Simulation summary

The (100) facet of Ta-W-Mo compound Ta3W3Mo2 (space group No. 71) (8.0 Å film) was studied in r2SCAN meta-GGA, where its average DOS within approximately ±0.2 eV of the Fermi level equals 0.947 states/eV per atom. Within HSEsol, the (10-10) facet of Sc-Ru-Ga compound Sc4Ru3Ga (space group No. 166) (5.2 Å film) is found to have an average DOS within approximately ±0.2 eV of the Fermi level of 0.389 states/eV per atom. A (010)-oriented film of Pd-Ni-Sn compound PdNiSn (about 9 Å thick (on the ordered crystal's own axes), with Cu for the outermost Pd) was studied in HSE06 hybrid DFT, where its average DOS within approximately ±0.2 eV of the Fermi level equals 0.317 states/eV per atom. The (111) facet of Mn2Rh6B (manganese rhodium boride) (space group No. 225) (13.4 Å film) was studied in HSE06 hybrid DFT, where its average DOS within approximately ±0.2 eV of the Fermi level equals 0.436 states/eV per atom, its DOS spin polarization near E_F equals -0.14 % and its highest spin magnetic moment among all atomic sites equals 4.542 Bohr magnetons. Within r2SCAN+SOC, the (110) facet of Rh5Zn4Si (rhodium zinc silicide) (space group No. 123) (4.2 Å film) (remark: doubtful) is found to have an average DOS within approximately ±0.2 eV of the Fermi level of 0.926 states/eV per atom. Within DFT-LDA, a (11-20)-oriented Sc4MgC2S surface (space group No. 187) (5.0 Å film) is found to have an average DOS within approximately ±0.2 eV of the Fermi level of 0.740 states/eV per atom. Within DFT (PBEsol), a (110) film of SrCa2Al (about 8 Å thick (on the ordered crystal's own axes), with Sc for the outermost Ca) is found to have an average DOS within approximately ±0.2 eV of the Fermi level of 1.444 states/eV per atom. The (110) facet of Y-Rh-In compound Y3Rh2In (space group No. 123) (7.2 Å film) was studied in DFT (PBEsol) (remark: doubtful), where its average DOS within approximately ±0.2 eV of the Fermi level equals 0.874 states/eV per atom.